Computed values

formula, symmetry, system, theory, remark, electron affinity [eV], measured
Sb₂S₃, No. 166, "isolated sheet, 3-layer", PBE, -, 5.1, -
Bi2Te2Se, R3m, "sheet, 1 layer", PBE+D3, doubtful, 4.7, -
(112̄0) Na₃ClI₂ surface, No. 164, thickness t = 8.8 Å, HSE06, -, 2.1, -
ordered Sb₂S₁.₅Te₁.₅, -, isolated sheet, PBEsol, doubtful, 5.0, -
wurtzite InP, P63mc, "(11-20) surface, 4.2 Å film", PBE, -, 3.6, InP (F-43m): electron affinity 4.35 eV
Li2TaNbO6, R-3, "(11-20) surface, 10.4 Å film", PBE, "doubtful: the cells may differ in a second way, such as a distortion that only some of them made, so their differences needn't come from the stated change", 3.5, -
(110) half-Heusler LuPtBi surface, -, thickness t = 9.4 Å, PBE, -, 3.6, -
argutite (GeO₂), -, "(100) surface plane, thickness t = 9.0 Å", LDA, -, 6.6, -
(010) β-PtI₂ surface, -, thickness t = 17.0 Å, RPBE, -, 4.9, -
(001) Al₂Si₂O₇ surface, No. 15, thickness t = 13.2 Å, PBE, -, 1.8, -
Zn2CdHg3Te6, Cm, "(010) surface, 20.1 Å film", r²SCAN, -, 4.3, -
ordered InTe₀.₅Se₀.₅, No. 31, "isolated sheet, 1 monolayer", LDA, -, 4.5, -
(110) ordered Sr₀.₅Ca₀.₅Te surface, No. 123, thickness t = 9.7 Å, HSE06@PBE, -, 2.3, -
(101) β-BaZn₂As₂ surface, No. 139, thickness t = 3.9 Å, PBEsol, -, 3.4, -
(101̄1) ilmenite LiNbO₃ surface, -, thickness t = 4.3 Å, PBE, -, 3.9, LiNbO3 (R3c): electron affinity 1.5 eV
BiSb₃Se₃Te₃, -, "neutral Se vacancy (next to 2 Bi and 4 Sb) in a sheet, periodic cell with 20 atoms", PBE, doubtful, 4.2, -
(112̄0) ordered Rb₀.₅K₀.₅Cl surface, No. 166, thickness t = 11.3 Å, PBE, -, 1.4, -
(110) TiPdSi surface, No. 216, thickness t = 8.2 Å, PBEsol, -, 4.0, -
PbSn₂O₃, No. 11, "isolated sheet, 1 monolayer", HSE06@PBE, -, 2.0, -
(001) ZrS₂ surface, No. 14, thickness t = 12.4 Å, PBE, -, 4.3, -
(001) AgTcO₄ surface, No. 88, thickness t = 11.1 Å, rSCAN, -, 5.8, -
SiS₂, -, "(110) thin film, ≈14-Å-thick layer", PBE, -, 4.3, -
BiSbSeTe₂, No. 6, "isolated sheet, 2-layer", rev-vdW-DF2, doubtful, 4.7, -
(112̄0) GaBP₂ surface, No. 156, thickness t = 8.8 Å, WC, -, 4.3, -